{"formula": "Al2Co2Ge", "sg": "P-3m1", "xc": "HISS", "min. optical phonon freq. at Γ (imag. as negative) [1/cm]": 172.3}
{"formula": "AcCsSeTe", "sg": "R3m", "case": "under uniaxial strain of -0.8% in the [0001] direction", "xc": "HSE06", "min. optical phonon freq. at Γ (imag. as negative) [1/cm]": 47.05}
{"formula": "In2B2P3Sb", "sg": "R3m", "xc": "PBEsol", "min. optical phonon freq. at Γ (imag. as negative) [1/cm]": 40.86}
{"formula": "Ag2GeHgSSe3", "sg": "Cm", "case": "under biaxial strain of +1% in the (001) plane", "xc": "PBEsol", "min. optical phonon freq. at Γ (imag. as negative) [1/cm]": 20.54}
{"formula": "TaSe2", "sg": "R-3m", "case": "-0.75% uniaxial strain along [11-20]", "xc": "rVV10", "min. optical phonon freq. at Γ (imag. as negative) [1/cm]": 136.5}
{"formula": "As3BiCd2Si2", "sg": "C2", "xc": "PBEsol", "min. optical phonon freq. at Γ (imag. as negative) [1/cm]": 33.12}
{"formula": "CoCu2InPd", "sg": "P3m1", "case": "in the CoPdAu2In lattice", "xc": "r2SCAN", "min. optical phonon freq. at Γ (imag. as negative) [1/cm]": 59.85}
{"formula": "Al5N3O3", "sg": "Pmm2", "xc": "PBEsol", "min. optical phonon freq. at Γ (imag. as negative) [1/cm]": 109.5}
{"formula": "Ag2CdGeSe4", "sg": "I-4", "xc": "r2SCAN", "min. optical phonon freq. at Γ (imag. as negative) [1/cm]": 16.59}
{"formula": "ordered Mg0.5Cd0.25Zn0.25O", "sg": "P-4m2", "case": "+1% strain along the [001] axis, no transverse cell relaxation", "xc": "PBEsol", "min. optical phonon freq. at Γ (imag. as negative) [1/cm]": 76.48}
{"formula": "RbAgSe", "sg": "P4/nmm", "xc": "SG4", "min. optical phonon freq. at Γ (imag. as negative) [1/cm]": 34.99}
{"formula": "F5MoNa2O", "sg": "I4mm", "xc": "PET-OMat-S (machine-learned potential)", "min. optical phonon freq. at Γ (imag. as negative) [1/cm]": -58.33}
{"formula": "AuNb7", "sg": "P4/mmm", "case": "pressurized to 4 GPa", "xc": "GFN1-xTB (tight binding)", "min. optical phonon freq. at Γ (imag. as negative) [1/cm]": 61.69}
{"formula": "Ag2BaS2Se2Sn", "sg": "C2", "xc": "PBEsol", "min. optical phonon freq. at Γ (imag. as negative) [1/cm]": 34.56}
{"formula": "Pb3SSe2", "sg": "P-3m1", "xc": "LDA", "min. optical phonon freq. at Γ (imag. as negative) [1/cm]": 43.94}
{"formula": "GaIn2Na3O6", "sg": "C2/m", "case": "in the Ag3In2GaO6 lattice", "xc": "SevenNet-l3i5 (machine-learned potential)", "min. optical phonon freq. at Γ (imag. as negative) [1/cm]": -145.3}
{"formula": "Pb4SeTe3", "sg": "Cmmm", "xc": "PBEsol", "min. optical phonon freq. at Γ (imag. as negative) [1/cm]": 18.30}
{"formula": "Al2As2InN", "sg": "Cm", "xc": "PBEsol", "min. optical phonon freq. at Γ (imag. as negative) [1/cm]": 60.58}
{"formula": "Pd2PtTi", "sg": "Cmcm", "xc": "EAM (force field)", "min. optical phonon freq. at Γ (imag. as negative) [1/cm]": 66.27}
{"formula": "BrCN", "sg": "Pmmn", "case": "pressurized to 8 GPa", "xc": "LDA", "min. optical phonon freq. at Γ (imag. as negative) [1/cm]": 109.3}
{"formula": "As2SSe2", "sg": "R-3m", "xc": "rVV10", "min. optical phonon freq. at Γ (imag. as negative) [1/cm]": 35.05}
{"formula": "Al3Rh2Ta", "sg": "P4/mmm", "xc": "PET-MAD-S 1.6 (machine-learned potential)", "min. optical phonon freq. at Γ (imag. as negative) [1/cm]": 106.0}
{"formula": "Al3Ga2InP6", "sg": "Pmm2", "xc": "r2SCAN", "min. optical phonon freq. at Γ (imag. as negative) [1/cm]": 71.18, "lattice thermal conductivity (κxx + κyy + κzz)/3 at room temperature [W/(m·K)]": 30.27, "average lattice thermal conductivity of the isotopically pure crystal at room temperature [W/(m·K)]": 30.75}
{"formula": "Ba3OZn", "sg": "Pm-3m", "xc": "PBEsol", "min. optical phonon freq. at Γ (imag. as negative) [1/cm]": 17.74}
{"formula": "RbMgP", "sg": "P4/nmm", "xc": "PBEsol", "min. optical phonon freq. at Γ (imag. as negative) [1/cm]": 74.03, "mean electronic dielectric constant ε∞": 6.279, "lattice thermal conductivity (κxx + κyy + κzz)/3 at room temperature [W/(m·K)]": 3.387, "phonon thermal conductivity perpendicular to the c-axis at room temperature [W/(m·K)]": 4.417, "lattice contribution to the c-axis thermal conductivity at room temperature [W/(m·K)]": 1.327, "average lattice thermal conductivity of the isotopically pure crystal at room temperature [W/(m·K)]": 3.430}
{"formula": "LaPt2TiZn", "sg": "I-4m2", "xc": "HSE06", "min. optical phonon freq. at Γ (imag. as negative) [1/cm]": 78.48}
{"formula": "Se6Sn2Ti", "sg": "C2/m", "case": "in the ZrSn2Se6 lattice", "xc": "r2SCAN+rVV10", "min. optical phonon freq. at Γ (imag. as negative) [1/cm]": -106.6}
{"formula": "RbAgGe2", "sg": "P4/mmm", "xc": "r2SCAN", "min. optical phonon freq. at Γ (imag. as negative) [1/cm]": -28.05}
{"formula": "barium triselenide", "sg": "P-421m", "case": "in the BaTe3 lattice", "xc": "r2SCAN", "min. optical phonon freq. at Γ (imag. as negative) [1/cm]": 16.51}
{"formula": "HfN3TiV", "sg": "P3m1", "case": "under biaxial strain of -1.6% in the (0001) plane", "xc": "PET-OMat-S (machine-learned potential)", "min. optical phonon freq. at Γ (imag. as negative) [1/cm]": 122.8}
{"formula": "Al4BP5", "sg": "R3m", "xc": "GFN1-xTB (tight binding)", "min. optical phonon freq. at Γ (imag. as negative) [1/cm]": 67.08}
{"formula": "CsKS", "sg": "P42/mmc", "case": "in the CsRbS lattice", "xc": "PBEsol", "min. optical phonon freq. at Γ (imag. as negative) [1/cm]": 35.29}